CoRuS2 [P-4m2]
functional: r²SCAN+rVV10
unscreened free-electron (Drude) plasma energy: 3.58 eV
lowest of the three principal unscreened plasma energies: 1.20 eV
energy of the lowest plasmon mode: 21.98 eV
fraction of incident sunlight absorbed by an opaque specimen: 56 %
luminous transmittance of a 10 nm thick film: 24 %
bandwidth of hyperbolic dispersion: 0.91 eV